First-principles data

formula & system & theory & zero-point energy [eV] & lowest harmonic wavenumber [cm-1] & highest harmonic wavenumber [cm-1] \\
\hline
gaseous IrHF3 & name: trifluorohydridoiridium & ωB97X-D3(BJ) & 0.384 & 59 & 2527 \\